With optB88-vdW, we obtain for the (101) surface of Mg2Au3Bi in P4/mmm (12.7 Å film) an electronic density of states near the Fermi level (within about 0.2 eV) of 0.420 states/eV per atom. Calculations on the (1 0 0) surface plane of ThZn4 in I4/mmm (4.2 Å film) with PBEsol (remark: doubtful) yield an electronic density of states near the Fermi level (within about 0.2 eV) of 0.668 states/eV per atom. Calculations on the (11-20) surface of CaLaPd4Ga2 in P-6m2 (4.4 Å film) with WC yield an electronic density of states near the Fermi level (within about 0.2 eV) of 0.579 states/eV per atom. With HISS, we obtain for the (1 0 1) surface plane of Co2MoTi3 in P4/mmm (8.6 Å film) an electronic density of states near the Fermi level (within about 0.2 eV) of 0.430 states/eV per atom. Calculations on the (10-10) surface plane of BiMg5 in P-62m (19.2 Å film) with HSE06 yield an electronic density of states near the Fermi level (within about 0.2 eV) of 0.388 states/eV per atom. Calculations on the (1 0 0) surface plane of CuO6Ru2 in P4_2/mnm (4.5 Å film) with PBEsol yield an electronic density of states near the Fermi level (within about 0.2 eV) of 0.671 states/eV per atom. Calculations on the (1 1 0) surface plane of Al3Rh2Ti in P4/mmm (6.2 Å film) with r2SCAN yield an electronic density of states near the Fermi level (within about 0.2 eV) of 0.778 states/eV per atom. Calculations on the (1 0 0) surface plane of Ag2Ca3 in P4/mbm (4.0 Å film) with vdW-DF-cx (remark: doubtful) yield an electronic density of states near the Fermi level (within about 0.2 eV) of 0.928 states/eV per atom. Calculations on Pt5Ru in P4/mmm with PBEsol yield an electronic density of states near the Fermi level (within about 0.2 eV) of 1.397 states/eV per atom, a Hill-averaged shear modulus G_H of 100.5 GPa, a Young's modulus (Voigt–Reuss–Hill average) of 271.0 GPa, a c11 of 465.9 GPa, a c12 of 193.7 GPa and a c13 of 238.1 GPa. Calculations on the (1 0 1) surface plane of AuCuPd4 in P4/mmm (10.7 Å film) with HSE06 yield an electronic density of states near the Fermi level (within about 0.2 eV) of 0.592 states/eV per atom. Calculations on RuTa2 in P4/mmm with r2SCAN+SOC yield an electronic density of states near the Fermi level (within about 0.2 eV) of 0.757 states/eV per atom. With vdW-DF-C09, we obtain for Rh2NiGe in Fm-3m an electronic density of states near the Fermi level (within about 0.2 eV) of 1.224 states/eV per atom, a Fermi-surface average of v_F of 2.008 10⁵ m/s, a spin polarisation of the electronic states near the Fermi level of -56.87 % and a largest local spin magnetic moment μ_spin of 0.527 μ_B. With LDA, we obtain for the (1 0 0) surface plane of AuBaGe2 in Cmcm (11.8 Å film) an electronic density of states near the Fermi level (within about 0.2 eV) of 0.501 states/eV per atom. Calculations on the (1 0 0) surface plane of Te3Ti2 in C2/m (18.0 Å film) with PBEsol yield an electronic density of states near the Fermi level (within about 0.2 eV) of 0.835 states/eV per atom. With HSE06, we obtain for the (001) surface of Ru2Si in C2/m (21.7 Å film) an electronic density of states near the Fermi level (within about 0.2 eV) of 0.421 states/eV per atom. Calculations on the (001) surface of BaNiSi in Cmce (7.5 Å film) with r2SCAN+rVV10 yield an electronic density of states near the Fermi level (within about 0.2 eV) of 0.710 states/eV per atom. Calculations on the (11-20) surface of SrNiCu2 in R3m (4.1 Å film) with HSE06 yield an electronic density of states near the Fermi level (within about 0.2 eV) of 0.403 states/eV per atom. With TM, we obtain for a (110) slab of MoP (about 8 Å thick, with N for the outermost P) an electronic density of states near the Fermi level (within about 0.2 eV) of 0.757 states/eV per atom. Calculations on MoTa4 in I4/m with r2SCAN yield an electronic density of states near the Fermi level (within about 0.2 eV) of 0.978 states/eV per atom. With WC, we obtain for the (0001) surface of Nb4W3 in R-3m (13.0 Å film) an electronic density of states near the Fermi level (within about 0.2 eV) of 0.805 states/eV per atom. Calculations on a two-dimensional crystal of NbPtS2Se2 in Pm (5 layers) with rVV10 yield an electronic density of states near the Fermi level (within about 0.2 eV) of 0.561 states/eV per atom. Calculations on a (001) slab of Au2Cu2PdZn2 (about 12 Å thick (on the ordered crystal's own axes), with Ag for the outermost Au) with r2SCAN (remark: doubtful) yield an electronic density of states near the Fermi level (within about 0.2 eV) of 0.274 states/eV per atom. Calculations on the (0 0 1) surface plane of Ga5MnSc6 in Immm (6.9 Å film) with HSE06 yield an electronic density of states near the Fermi level (within about 0.2 eV) of 0.416 states/eV per atom. With r2SCAN, we obtain for C4Mo2SiZr in P3m1 an electronic density of states near the Fermi level (within about 0.2 eV) of 0.321 states/eV per atom. With r2SCAN+D3(BJ)-ATM, we obtain for the (1 1 0) surface plane of RhTa4 in I4/m (15.1 Å film) an electronic density of states near the Fermi level (within about 0.2 eV) of 0.961 states/eV per atom. Calculations on the (11-20) surface of GePbC in P-3m1 (3.9 Å film) with PBEsol (remark: doubtful) yield an electronic density of states near the Fermi level (within about 0.2 eV) of 0.210 states/eV per atom. With MS-B86bl, we obtain for a (110) slab of IrYb (about 12 Å thick) an electronic density of states near the Fermi level (within about 0.2 eV) of 0.697 states/eV per atom. With HISS, we obtain for MoRu3V2 in P4/mmm an electronic density of states near the Fermi level (within about 0.2 eV) of 0.714 states/eV per atom. Calculations on a (10-10) slab of In2Rh2Sn (about 8 Å thick (on the ordered crystal's own axes), with Pb for the outermost In) with HSE06 yield an electronic density of states near the Fermi level (within about 0.2 eV) of 0.375 states/eV per atom. Calculations on the (0 1 0) surface plane of As2Ni3Sb2 in P2_1/c (12.7 Å film) with PBEsol yield an electronic density of states near the Fermi level (within about 0.2 eV) of 0.612 states/eV per atom. Calculations on the (100) surface of AgSn2Bi in P21/m (7.9 Å film) with r2SCAN yield an electronic density of states near the Fermi level (within about 0.2 eV) of 0.346 states/eV per atom. Calculations on Ba2VS4 in I4/mmm with r2SCAN yield an electronic density of states near the Fermi level (within about 0.2 eV) of 0.378 states/eV per atom, a spin polarisation of the electronic states near the Fermi level of 93.56 % and a largest local spin magnetic moment μ_spin of 1.152 μ_B.